Computed values

SnGe<sub>2</sub>C<sub>2</sub>Si<sub>7</sub> (Cm, #8) by PET-OMat-S (machine-learned potential) => shear modulus (VRH average) 54.13 GPa, Hill-averaged Young's modulus 135.6 GPa, maximum phonon frequency at Γ (simulation cell) 702.3 cm^-1, ΔE<sub>mix</sub> vs. Cm SnGe<sub>4</sub>Si<sub>7</sub> and Cm SnC<sub>4</sub>Si<sub>7</sub> 56.07 meV atom⁻¹, polycrystalline Poisson's ratio ν (Hill average) 0.253, hardness (Vickers, empirical estimate) 8.173 GPa
Pt<sub>5</sub>Al (P-62m, #189) by MEAM (force field) => shear modulus (VRH average) 80.24 GPa, Hill-averaged Young's modulus 219.6 GPa, C11 398.3 GPa, C12 228.6 GPa, C13 216.0 GPa, C33 385.2 GPa
La<sub>2</sub>CSe (R-3m, #166) by PBEsol => shear modulus (VRH average) 45.54 GPa, Hill-averaged Young's modulus 115.8 GPa, C11 137.9 GPa, C12 55.57 GPa, C13 57.36 GPa, C33 143.3 GPa
TiTaMo<sub>2</sub> (P4mm, #99) by EAM (force field) => shear modulus (VRH average) 85.18 GPa, Hill-averaged Young's modulus 223.6 GPa, C11 292.9 GPa, C12 155.4 GPa, C13 154.3 GPa, C33 276.6 GPa
Y3InO (P63/mmc) by MACE-MPA-0 (machine-learned potential) => shear modulus (VRH average) 40.52 GPa, Hill-averaged Young's modulus 99.94 GPa, C11 124.0 GPa, C12 38.01 GPa, C13 28.39 GPa, C33 124.5 GPa
Zr<sub>2</sub>NbCo<sub>4</sub>Ge<sub>4</sub> (Imm2, #44) by SevenNet-0 (machine-learned potential) => shear modulus (VRH average) 43.96 GPa, Hill-averaged Young's modulus 120.4 GPa, maximum phonon frequency at Γ (simulation cell) 267.9 cm^-1, ΔE<sub>mix</sub> vs. Immm Nb<sub>3</sub>Co<sub>4</sub>Ge<sub>4</sub> and Immm Zr<sub>3</sub>Co<sub>4</sub>Ge<sub>4</sub> -11.29 meV atom⁻¹, polycrystalline Poisson's ratio ν (Hill average) 0.370, speed of sound (longitudinal, polycrystalline) 5.121 km s⁻¹
Zr2VCoCu2 (C2/m) by PET-OMat-S (machine-learned potential) => shear modulus (VRH average) 48.99 GPa, Hill-averaged Young's modulus 130.6 GPa, maximum phonon frequency at Γ (simulation cell) 293.1 cm^-1, ΔE<sub>mix</sub> vs. R-3m Zr<sub>2</sub>VCo<sub>3</sub> and R-3m Zr<sub>2</sub>VCu<sub>3</sub> 24.04 meV atom⁻¹, polycrystalline Poisson's ratio ν (Hill average) 0.333, speed of sound (longitudinal, polycrystalline) 5.045 km s⁻¹
Ni<sub>2</sub>PtF<sub>8</sub> (C2/m, #12) by PBEsol (remark: not the ground state) => shear modulus (VRH average) 31.54 GPa, Hill-averaged Young's modulus 83.73 GPa, maximum site-projected spin moment 1.637 Bohr magnetons, polycrystalline Poisson's ratio ν (Hill average) 0.328, speed of sound (longitudinal, polycrystalline) 4.516 km s⁻¹, polycrystalline shear wave velocity 2.287 km s⁻¹